DFT results

1. CuAl2-type iron digermanide, under an applied pressure of 6 GPa: AM05 magnetization M 0.36 μ_B/atom
2. Ca3BPO3 (space group P63/mmc): SCAN+rVV10 theoretical band gap 2.93 eV
3. HgCdSSe (space group R3m): PBEsol elastic constant C44 13.18 GPa, Poisson's ratio (Hill) 0.372, polycrystalline P-wave velocity 3.404 km/s, transverse wave speed c_T in a polycrystalline solid 1.538 km/s, θ_D from the mean sound velocity 172.8 K
4. C2SiTi (space group R3m), (0001) in-plane biaxial strain of +2%, no out-of-plane cell relaxation: LDA strain energy 13.24 meV atom⁻¹, average of the two in-plane principal stresses (tension taken as positive) 9.014 GPa
5. CaF6KSc (space group P-6): AK13 average high-frequency dielectric constant 2.385, isotropically averaged refractive index n(λ → ∞) 1.544, linear birefringence (e-ray index minus o-ray index) 0.048
6. ordered In2.5Ga0.5S4 (space group I-4), under an applied pressure of 8 GPa: PBEsol wavenumber of the lowest-lying optical phonon at the Brillouin zone centre (negative if imaginary) -60.17 cm-1
7. C3Si2Ta (space group P3m1), +2% [0001] uniaxial strain, lateral dimensions fixed: r²SCAN N(E) within ~0.2 eV of E_F 0.363 states/eV per atom, strain energy 6.410 meV atom⁻¹, uniaxial tensile stress (negative in compression) 8.582 GPa
8. HfNbIn (space group I4mm): PBEsol N(E) within ~0.2 eV of E_F 1.071 states/eV per atom, average Fermi velocity 2.417 10⁵ m/s, direction-averaged Drude plasma frequency 3.262 eV, in-plane Drude plasma frequency 3.467 eV, c-axis unscreened plasma energy 2.807 eV, (ρλ)_avg over directions 13.51 10⁻¹⁶ Ω m²
9. γ-In2S3 (space group P-3m1): HSE06 theoretical band gap 1.61 eV [expt.: In2S3 (γ, P-3m1): optical gap = 1.88 eV (300 K, As-doped, absorption)]
10. Cu4SnGeS6 (space group Cm), +2% biaxial strain in the (100) plane: PBEsol length of lattice vector a 6.425 Å, lattice constant b 11.46 Å, length of lattice vector c 6.623 Å, mass density 4.597 g cm⁻³, average nearest-neighbor distance 2.288 Å, shortest S–neighbor distance in the first coordination shell 2.263 Å
11. CaO3Pd (space group C2/m): LMBJ (remark: doubtful) harmonic mean of the directional hole effective masses 3.164 mₑ
12. InMg2Ta (space group P4/mmm), in the Mg2HfIn lattice: r²SCAN theoretical band gap 0.00 eV
13. Hg2Mg2Te7Zn3 (space group R3m): r²SCAN+rVV10 formation enthalpy -0.54 eV per atom
14. Sc2O (space group P63mc): PBEsol volume 15.2 Å³/atom
15. CuGe2O6Sn (space group R3): r²SCAN+rVV10 N(E) within ~0.2 eV of E_F 0.261 states/eV per atom
16. NbSn2 (space group I4/mcm): r²SCAN (remark: without LO-TO splitting) highest optical phonon frequency at Γ 233 cm-1
17. ScAlPAs (space group P3m1): WC volume 24.3 Å³/atom
18. SSe4Sr6Te (space group C2/m): PBEsol theoretical smallest valence-to-conduction band gap at the same k-point 2.393 eV
19. ordered IrPTe0.75S0.25 (space group R3), (0001) in-plane biaxial strain of +3%, no out-of-plane cell relaxation: MACE-MPA-0 (machine-learned potential) strain energy 34.54 meV atom⁻¹, average of the two in-plane principal stresses (tension taken as positive) 9.217 GPa
20. SbScSe (space group P4/nmm), +1.5% [001] uniaxial strain: HSE06 N(E) within ~0.2 eV of E_F 0.344 states/eV per atom, strain energy 1.474 meV atom⁻¹, uniaxial tensile stress (negative in compression) 1.413 GPa
21. Sc2InAlN4 (space group C2/m), -2.4% uniaxial strain along [100], other dimensions held: PET-MAD-S 1.6 (machine-learned potential) wavenumber of the lowest-lying optical phonon at the Brillouin zone centre (negative if imaginary) 180.7 cm-1
22. LaAgO (space group P4/nmm): HSE06 G_H 24.67 GPa, Young's modulus (Voigt–Reuss–Hill average) 64.81 GPa, elastic constant C11 110.9 GPa, elastic constant C12 39.46 GPa, elastic constant C13 36.79 GPa, elastic constant C33 80.51 GPa
23. AgAl2PdTi2 (space group P-6m2): SCAN+rVV10 volume 15.5 Å³/atom
24. InNi2Y (space group R-3m): PBEsol wavenumber of the lowest-lying optical phonon at the Brillouin zone centre (negative if imaginary) 97.66 cm-1
25. γ-gallium selenide (space group R3m), -0.8% [11-20] uniaxial strain: HSE06+D3 wavenumber of the lowest-lying optical phonon at the Brillouin zone centre (negative if imaginary) 57.55 cm-1
26. TiRhCu2 (space group P4/mmm): r²SCAN N(E) within ~0.2 eV of E_F 0.951 states/eV per atom, average Fermi velocity 2.321 10⁵ m/s, direction-averaged Drude plasma frequency 3.596 eV, in-plane Drude plasma frequency 3.881 eV, c-axis unscreened plasma energy 2.946 eV, (ρλ)_avg over directions 10.76 10⁻¹⁶ Ω m²
27. AgLa2Pt (space group P4/mmm), in the Y2PtAg lattice: HSE06 N(E) within ~0.2 eV of E_F 0.843 states/eV per atom, average Fermi velocity 5.338 10⁵ m/s
28. TiAg2Au (space group I4/mmm): PBEsol length of lattice vector a 4.054 Å, length of lattice vector c 7.984 Å, mass density 11.66 g cm⁻³, average nearest-neighbor distance 2.845 Å
29. Hf6N2O (space group P-31m), under an applied pressure of 7.5 GPa: HSE06 wavenumber of the lowest-lying optical phonon at the Brillouin zone centre (negative if imaginary) 108.9 cm-1
30. AsIn4NP2 (space group Cm): LDA theoretical band gap 0.00 eV
31. NNb2Zr (space group P4/nmm): HSE12s volume 15.2 Å³/atom
32. CdSn2As2 (space group R-3m), +1.5% shear strain between [11-20] and [1-100]: LDA N(E) within ~0.2 eV of E_F 0.276 states/eV per atom, strain energy 0.554 meV atom⁻¹, shearing stress (τ) 0.502 GPa